Simulation summary

formula	space group	method	result
rhombohedral GdAu3Al7	R-3c, no. 167	r²SCAN	Au–Al nearest-neighbor distance 2.58 angstrom; Gd–Au nearest-neighbor distance 3.24 angstrom
orthorhombic Fr4KCl5	Immm, no. 71	r2SCAN+rVV10	K–Cl nearest-neighbor distance 3.18 angstrom; Fr–Cl nearest-neighbor distance 3.45 angstrom
monoclinic Tl2Hg2UI6	C2/m, no. 12	r2SCAN+rVV10	U–I nearest-neighbor distance 3.01 angstrom; Tl–I nearest-neighbor distance 3.42 angstrom; Hg–I nearest-neighbor distance 3.64 angstrom
Sc7Mg5	Cm	r²SCAN	nearest-neighbour Mg–Mg distance 3.18 angstrom; nearest-neighbour Sc–Sc distance 3.19 angstrom